Simulation summary

formula & symmetry & system & functional & remark & substitution energy E$_{sub}$ [eV] \\
\hline
Ni$_2$In$_3$ & P-3m1 & $\mathrm{Ta_{In}}$ center (6-fold site), sublattice concentration 1/18 & DFT (PBEsol) & doubtful & 0.84 \\
damiaoite (PtIn$_2$) & - & $\mathrm{Rh_{In}}$ center, sublattice concentration 1/16 & WC & doubtful: it includes the strain energy of another functional's geometry & 1.07 \\